{"formula": "MoS2", "case": "knocked-on sulfur atom, 2H polytype, bonded to 3 Mo, 150-atom cell at 0 K, at r2SCAN+rVV10's lattice, kicked along [-0.18 -0.82 1 0.12], 50° from pointing at a bonded neighbour, on a line that passes 0.8 Å from the Mo atom 3.9 Å ahead", "xc": "r2SCAN molecular dynamics", "remark": "not checked against measurements; from the kinematics of one head-on collision with a free atom", "minimum incident H ion energy to transfer the threshold displacement energy (any surviving defect) [eV]": 200, "minimum incident He ion energy to transfer the threshold displacement energy (any surviving defect) [eV]": 60.0, "minimum incident B ion energy to transfer the threshold displacement energy (any surviving defect) [eV]": 31.4, "minimum incident F ion energy to transfer the threshold displacement energy (any surviving defect) [eV]": 25.4, "minimum incident Ar ion energy to transfer the threshold displacement energy (any surviving defect) [eV]": 24.0, "minimum incident As ion energy to transfer the threshold displacement energy (any surviving defect) [eV]": 28.2}
{"formula": "Sb2Te3", "case": "knocked-on antimony atom, tetradymite structure, bonded to 6 Te, 140-atom cell at 0 K, at r2SCAN+rVV10's lattice, kicked about 3° off [0001], 53° from pointing at a bonded neighbour, on a line that passes 2.2 Å from the Te atom 4.8 Å ahead", "xc": "r2SCAN molecular dynamics", "remark": "not checked against measurements; from the kinematics of one head-on collision with a free atom", "minimum incident H ion energy to transfer the threshold displacement energy (any surviving defect) [eV]": 129, "minimum incident He ion energy to transfer the threshold displacement energy (any surviving defect) [eV]": 34.0, "minimum incident B ion energy to transfer the threshold displacement energy (any surviving defect) [eV]": 14.0, "minimum incident F ion energy to transfer the threshold displacement energy (any surviving defect) [eV]": 8.97, "minimum incident Ar ion energy to transfer the threshold displacement energy (any surviving defect) [eV]": 5.63, "minimum incident As ion energy to transfer the threshold displacement energy (any surviving defect) [eV]": 4.44}
{"formula": "BN", "case": "knocked-on boron atom, hexagonal BN structure, bonded to 3 N, 192-atom cell at 0 K, at r2SCAN+rVV10's lattice, kicked along [1 -0.49 -0.51 -0.02], 31° from pointing at a bonded neighbour, on a line that passes 0.1 Å from the B atom 2.5 Å ahead", "xc": "r2SCAN molecular dynamics", "remark": "not checked against measurements; from the kinematics of one head-on collision with a free atom", "minimum incident H ion energy to transfer the threshold displacement energy (any surviving defect) [eV]": 207, "minimum incident He ion energy to transfer the threshold displacement energy (any surviving defect) [eV]": 81.8, "minimum incident B ion energy to transfer the threshold displacement energy (any surviving defect) [eV]": 64.5, "minimum incident F ion energy to transfer the threshold displacement energy (any surviving defect) [eV]": 69.8, "minimum incident Ar ion energy to transfer the threshold displacement energy (any surviving defect) [eV]": 96.2, "minimum incident As ion energy to transfer the threshold displacement energy (any surviving defect) [eV]": 146}
{"formula": "cubic GaSb", "sg": "F-43m", "case": "knocked-on gallium atom, bonded to 4 Sb, 144-atom cell at 0 K, kicked along [0.34 0.92 -1], 49° from pointing at a bonded neighbour, on a line that passes 1.1 Å from the Ga atom 4.2 Å ahead", "xc": "r2SCAN molecular dynamics", "remark": "not checked against measurements; from the kinematics of one head-on collision with a free atom", "minimum incident H ion energy to transfer the threshold displacement energy (any surviving defect) [eV]": 118, "minimum incident He ion energy to transfer the threshold displacement energy (any surviving defect) [eV]": 32.2, "minimum incident B ion energy to transfer the threshold displacement energy (any surviving defect) [eV]": 14.2, "minimum incident F ion energy to transfer the threshold displacement energy (any surviving defect) [eV]": 9.82, "minimum incident Ar ion energy to transfer the threshold displacement energy (any surviving defect) [eV]": 7.14, "minimum incident As ion energy to transfer the threshold displacement energy (any surviving defect) [eV]": 6.62}
{"formula": "SiC", "sg": "P63mc", "case": "recoiling C atom, 4H polytype, on one of the polytype's inequivalent sites, bonded to 4 Si, 192-atom cell at 0 K, kicked about 3° off the line of one of its bonds, away from that neighbour, 68° from pointing at a bonded neighbour, 112° from the c axis, on a line that passes 1.6 Å from the Si atom 3.2 Å ahead", "xc": "r2SCAN molecular dynamics", "remark": "not checked against measurements; from the kinematics of one head-on collision with a free atom", "minimum incident H ion energy to transfer the threshold displacement energy (any surviving defect) [eV]": 75.6, "minimum incident He ion energy to transfer the threshold displacement energy (any surviving defect) [eV]": 28.8, "minimum incident B ion energy to transfer the threshold displacement energy (any surviving defect) [eV]": 21.7, "minimum incident F ion energy to transfer the threshold displacement energy (any surviving defect) [eV]": 22.8, "minimum incident Ar ion energy to transfer the threshold displacement energy (any surviving defect) [eV]": 30.4, "minimum incident As ion energy to transfer the threshold displacement energy (any surviving defect) [eV]": 45.3}
{"formula": "WS2", "case": "knocked-on sulfur atom, 2H polytype, bonded to 3 W, 150-atom cell at 0 K, at r2SCAN+rVV10's lattice, kicked about 3° off [0001], 47° from pointing at a bonded neighbour, on a line that passes 0.2 Å from the S atom 3.1 Å ahead", "xc": "r2SCAN molecular dynamics", "remark": "not checked against measurements; may be off, as a trajectory didn't conserve energy well; from the kinematics of one head-on collision with a free atom", "minimum incident H ion energy to transfer the threshold displacement energy (any surviving defect) [eV]": 289, "minimum incident He ion energy to transfer the threshold displacement energy (any surviving defect) [eV]": 86.7, "minimum incident B ion energy to transfer the threshold displacement energy (any surviving defect) [eV]": 45.3, "minimum incident F ion energy to transfer the threshold displacement energy (any surviving defect) [eV]": 36.6, "minimum incident Ar ion energy to transfer the threshold displacement energy (any surviving defect) [eV]": 34.6, "minimum incident As ion energy to transfer the threshold displacement energy (any surviving defect) [eV]": 40.7}